Computed values

Compound & Symmetry & System & Theory & Remark & Result \\
\hline
HfO$_{2}$ & Pca2$_{1}$, orthorhombic & N-on-O substitution, O site, CN = 3 (Hf), d$_{avg}$ = 2.10 Å, M = 1 μB (q = +4), 0 μB (q = +3) & DFT-HSE06 & it has rearranged away from the named sites; one charge is never the lowest (negative U); such values missed their lab check & spectral width of the emission at T = 0 K (e⁻ capture, initial q = +4) 0.58 eV \\
4H-SiC & - & vanadium-on-Si substitution complexed with H at an interstitial site, Si(k) site, total magnetization 0 μ_B (q = +2) and 1 μ_B (q = +1) & HISS & such values missed their lab check & spectral width of the emission at T = 0 K (e⁻ capture, initial q = +2) 0.40 eV \\
wurtzite ZnO & P63mc & N on O's site next to interstitial H, net spin 1 μB at charge +3 and 0 μB at charge +2 & DFT-HSE06 & one charge is never the lowest (negative U); the pair isn't bound at some charges; such values missed their lab check & spectral width of the emission at T = 0 K (e⁻ capture, initial q = +3) 0.53 eV \\
ZrHfO$_{4}$ & Pc, monoclinic & Ti-on-Hf substitution, total spin moment of 1 μB in the -1 charge state and 2 μB in the -2 charge state & DFT-r2SCAN & the host also self-traps holes; such values missed their lab check & PL FWHM (0 K, hole capture, initial charge -2) 0.51 eV \\